- Si$_2$CN$_4$ in Aea2, scandium incorporated on the carbon sublattice (Sc$_\text{C}$): r2SCAN (remark: this charge state isn't settled) distance between Sc and its nearest neighbor N in the -3 charge state 1.93 Å, off-center displacement of Sc (charge state -3) 1.64 Å